Calculated properties

Task: estimate the LAK on r2SCAN geometries result for an In atom (bonded to 6 O; 3.66 Å from the defect) at an O vacancy holding one H (charge +1; as H on metal; the missing O was bonded to 1 In, 2 Ga and 1 Zn; nearest metals Ga at 1.8 Å, Zn at 2.1 Å, In at 2.3 Å, Ga at 2.3 Å and Ga at 3.4 Å) in InGaZnO₄ in the amorphous phase (remark: such values missed their lab check, which had only other elements; a learned potential made the glass).
Answer: quadrupole coupling constant C_Q of ¹¹⁵In 202 MHz